Simulation summary

amorphous InGaZnO4 (cooled at 270 K/ps), O atom (bonded to 2 In and 1 Zn; to 2 In and 2 Zn without the defect; 2.99 Å from the defect) at an O vacancy holding one H (charge +1; as H on metal; the missing O was bonded to 1 In, 1 Ga and 2 Zn; nearest metals Zn at 1.6 Å, In at 2.2 Å, Zn at 2.6 Å, Ga at 3.1 Å and In at 3.4 Å) by LAK on r²SCAN geometries (remark: such values missed their lab check; a learned potential made the glass; includes a lasting rearrangement of the glass) => C_Q(¹⁷O) 3.92 MHz
amorphous In-Ga-Zn oxide (In:Ga:Zn = 10:1:1), O atom (bonded to 3 In; 2.79 Å from the defect) at an O vacancy (charge +2; the missing O was bonded to 4 In; nearest metals In at 2.1 Å, In at 2.4 Å, In at 2.6 Å, In at 2.6 Å and Zn at 3.4 Å) by r2SCAN meta-GGA (remark: such values missed their lab check; a learned potential made the glass) => C_Q(¹⁷O) 4.49 MHz, η (EFG) 0.69
Ga₂O₃ with an amorphous structure, O atom (bonded to 3 Ga at 1.85 to 1.92 Å) (the higher in coupling of 2 such), defect-free, melt-quenched sample 2 by r²SCAN with semicore states (remark: such values missed their lab check; a learned potential made the glass) => C_Q(¹⁷O) 7.05 MHz
amorphous Ga-Zn oxide (Ga:Zn = 1:1), O atom (bonded to 2 Ga and 2 Zn; 3.05 Å from the defect) at interstitial H (charge -1; as a hydroxyl; nearest metals Ga at 2.2 Å, Ga at 2.4 Å, Zn at 2.4 Å, Zn at 2.6 Å and Zn at 2.7 Å) by r2SCAN meta-GGA (remark: such values missed their lab check; a learned potential made the glass; metals trap two of the electrons, and in HSE06 such forms are almost never as stable as charge +1; includes a lasting rearrangement of the glass) => C_Q(¹⁷O) -3.44 MHz, η (EFG) 0.36
a-In–Ga–Zn–O with cation ratio In:Ga:Zn = 5:1:3, O atom (bonded to 2 In, 1 Ga and 1 Zn; 2.76 Å from the defect) at an O vacancy (charge +2; the missing O was bonded to 2 In and 1 Zn; nearest metals Zn at 2.2 Å, In at 2.3 Å, In at 2.7 Å, Zn at 3.2 Å and In at 3.3 Å) by HSE06 on r²SCAN geometries (remark: such values missed their lab check; a learned potential made the glass) => C_Q(¹⁷O) -1.77 MHz
amorphous indium zinc oxide with an atomic In:Zn ratio of 1:3, O atom (bonded to 1 In and 3 Zn; 3.24 Å from the defect) at an O vacancy holding one H (charge +1; as H on metal; the missing O was bonded to 2 In and 2 Zn; nearest metals Zn at 1.8 Å, Zn at 2.3 Å, In at 2.5 Å, In at 2.6 Å and Zn at 2.8 Å) by HSE06 on r²SCAN geometries (remark: such values missed their lab check; a learned potential made the glass) => C_Q(¹⁷O) -1.91 MHz
a-In–Ga–Zn–O with cation ratio In:Ga:Zn = 2:1:1, O atom (bonded to 2 In and 1 Ga; 2.96 Å from the defect) at an O vacancy (charge 0; the missing O was bonded to 3 In and 1 Ga; nearest metals In at 1.8 Å, Ga at 1.9 Å, In at 2.6 Å, In at 3.4 Å and In at 3.6 Å) by LAK on r²SCAN geometries (remark: such values missed their lab check; a learned potential made the glass) => C_Q(¹⁷O) 2.44 MHz
amorphous In-Zn oxide (In:Zn = 1:5), O atom (bonded to 4 Zn; 3.51 Å from the defect) at an O vacancy (charge 0; the missing O was bonded to 4 Zn; nearest metals Zn at 1.7 Å, Zn at 1.9 Å, Zn at 2.1 Å, Zn at 2.8 Å and Zn at 2.9 Å) by HSE06 on r²SCAN geometries (remark: such values missed their lab check; a learned potential made the glass; it may ionize in a larger cell; the sign means little, as η is near 1) => C_Q(¹⁷O) -2.37 MHz